Calculated properties

Calculations on LiZr4N4Cl4 (space group R-3m) (-1.5% biaxial strain in the (0001) plane) with PBE+D3(BJ) (remark: doubtful) yield a DOS within ~0.4 eV of E_F of 0.163 states/eV per atom.
Calculations on GaBe₂N₂Cl (space group No. 187) with RPBE yield an effective mass of electrons of 0.69 m₀.
Calculations on CuZn (space group No. 51) with BLYP yield a DOS within ~0.2 eV of E_F of 0.253 states/eV per atom and an average Fermi velocity of 12.12 10⁵ m/s.
Calculations on wurtzite silicon carbide with PET-OMat-S (machine-learned potential) yield a total-energy difference E − E_P3m1 of 5.79 meV per atom.
Calculations on silicon (Si) with RPBE (remark: without LO-TO splitting) yield a highest phonon wavenumber at q = 0 (without LO–TO splitting) of 496 cm-1. When it is measured, the highest zone-centre phonon is 523 cm⁻¹ (298 K, Raman scattering).
Calculations on Ni₃Co₃FeMn (space group No. 99) (uniaxially strained by -1% along [110]) with MEAM (force field) yield an E_strained − E_unstrained of 0.833 meV per atom and a uniaxial stress (tension positive) of -2.412 GPa.
With CHGNet 0.3.0+D3(BJ) (machine-learned potential), we obtain for TaNbO5 (space group Pm) (-1.5% uniaxial strain along [001]) (remark: doubtful) an E_strained − E_unstrained of 1.152 meV per atom and a uniaxial stress (tension positive) of -1.710 GPa.
Calculations on SnSi₂ (space group No. 8) with DFT (PBEsol) yield a G_H of 43.05 GPa and an E_Hill of 107.1 GPa.